| crystal | symmetry | theory | remark | total magnetic moment per atom [μB per atom] |
|---|---|---|---|---|
| VSeF2 | P2_1 | r2SCAN+U+rVV10 | the magnetic order is undecided | 0.00 |
| Cr2SiBi | P-1 | r2SCAN+rVV10 | the magnetic order is undecided | 0.02 |
| Rh2SbTe6 | P-3m1 | r2SCAN+rVV10 | - | 0.00 |
| CuSc2TaN4 | P6_3/mmc | DFT-r2SCAN | - | 0.00 |
| Cu3CdSbS5 | C222_1 | r2SCAN+rVV10 | - | 0.00 |
| ThCoC | P4_2/mmc | DFT-r2SCAN | - | 0.00 |
| In2SiSe5 | Pnnm | r2SCAN+rVV10 | - | 0.00 |
| SrCaAgF5 | P4/mmm | DFT-r2SCAN | - | 0.00 |
| BiSb | Pmma | r2SCAN+D4 | - | 0.00 |
| AlV2O4 | P4122 | r2SCAN+U | - | 0.00 |
| Bi4PoTe4Se | P2/m | rev-vdW-DF2 | - | 0.00 |
| SO | P3_1 | r2SCAN+rVV10 | - | 0.00 |
| Y2In3N5 | R3m | DFT-r2SCAN | the magnetic order is undecided | 0.01 |
| Ag3VO4 | Cc | HSEsol | - | 0.00 |
| VB2O4 | C2/c | r2SCAN+U | - | 0.00 |
| SrZnGa2S5 | P2_1 | DFT-r2SCAN | - | 0.00 |
| BaPF | P2221 | DFT-r2SCAN | - | 0.00 |
| ZnZrTe3 | P2_1/m | r2SCAN+rVV10 | - | 0.00 |
| Sc4Ni2In3Si | P2/m | DFT-r2SCAN | the magnetic order is undecided | 0.02 |
| Cu3(PO4)2 | P21/c | DFT-HSE06 | - | 0.00 |
| CaSb4Te4 | P-3m1 | r2SCAN+rVV10 | - | 0.00 |
| CuScO3 | R3c | DFT-r2SCAN | - | 0.00 |
| In4C4PH12ClF12 | R3m | DFT-r2SCAN | - | 0.00 |
| AgFeO(SeO3) | P2_1 | r2SCAN+U+rVV10 | - | 0.00 |